According to PET-OMat-S (machine-learned potential), CaLaPt2Ni6B2 (P6/mmm, #191) has an elastic modulus C44 of 55.58 GPa, a polycrystalline Poisson's ratio ν (Hill average) of 0.323, a speed of sound (longitudinal, polycrystalline) of 4.893 km s⁻¹, a transverse sound velocity v_t of the polycrystalline aggregate of 2.501 km s⁻¹ and a θ_D from elastic constants of 348.6 K.